Computed values

* CsMgScSe2S (Cmc21): r2SCAN+rVV10 magnetic moment 0.00 μ_B/atom
* orthorhombic CaSmSi2 (Pmmn): r2SCAN (remark: 4f moments left out) magnetic moment 0.00 μ_B/atom
* hexagonal ScZrNi6 (P-6m2): r2SCAN (remark: the magnetic order is undecided) magnetic moment 0.06 μ_B/atom
* Y5Ir3 (P63/mcm): r2SCAN magnetic moment 0.00 μ_B/atom
* orthorhombic SbAs3S4F6 (Pbcm): r2SCAN+rVV10 magnetic moment 0.00 μ_B/atom
* cubic Ti8Pt8InSi7 (F-43m): PBEsol magnetic moment 0.00 μ_B/atom
* NaPbVO5 (C2/c): r2SCAN+U magnetic moment 0.00 μ_B/atom
* monoclinic Li5In2SbTe2Se2S4 (P2): r2SCAN+rVV10 magnetic moment 0.00 μ_B/atom